Calculated properties

| compound | system | theory | remark | result |
|---|---|---|---|---|
| three-pulse thermal ALD process for Mo₃Si with Mo(C₆H₆)₂ first, SiCl₄ second and H₂ third on Si-terminated Mo₃Si(110) | doses: 10 Pa for 2 s then 100 Pa for 10 s then 100 Pa for 10 s, with 5 s purges | a mean-field microkinetic model on r2SCAN+rVV10//rev-vdW-DF2 (worse than guessing on published processes) | this model missed its lab check; the model has no sink for the precursor's carbon, so any that stays limits growth; some by-products' volatility is assumed; self-limited growth, off the film's composition, with solid C favoured | net Mo growth per cycle (300 °C) 0.51 atoms/nm²; net Si growth per cycle (300 °C) 1.0 atoms/nm²; net Mo growth per cycle (400 °C) 1.4 atoms/nm²; net Si growth per cycle (400 °C) 1.1 atoms/nm² |
| H-modified Ru(0001) (5.3 H nm⁻² added to the bare surface) | recoil ejection of H from the surface, kick along the outward normal to the H atom, which has 3 H-Ru bonds to the surface and is outermost, 0.76 nm² cell at 0 K, one trajectory after a recoil of 3.034 eV | r2SCAN molecular dynamics | - | greatest force pulling the H back 2.07 eV/Å; rise of the H at the greatest force 0.89 Å; angle of its flight from the normal (as the H comes clear) 14 degrees; kinetic energy of its lateral motion (as the H comes clear) 0.01 eV; kinetic energy of the slab (as the H comes clear) 0.01 eV; largest displacement in the slab (as the H comes clear) 0.03 Å |